We ran HSE06 on an aluminum–sulfur defect pair (Al_Ge–S_Ge) in diamond-cubic Ge (net spin 0 μB at charge +1 and 1 μB at charge 0) (remark: depends on the cell's size) and found that its transition level above valence band (+1/0) is 0.55 eV and its transition level below conduction band (+1/0) is 0.25 eV.
We ran HSE06 on scandium at the germanium position (Sc_Ge) in triclinic Ge4Se3S in P-1 (an ordered alloy, on the 2i site with 1 S + 2 Se neighbours at a mean 2.53 Å) (remark: less sure for a partly filled d or f shell; this method missed its lab check) and found that its transition level above valence band (+1/0) is 1.24 eV and its transition level below conduction band (+1/0) is 0.22 eV.